DFT results

zinc-blende Si₀.₅Ge₀.₅, -1.5% isotropic strain within the (001) plane / r2SCAN meta-GGA / cell volume per atom 20.9 Å3/atom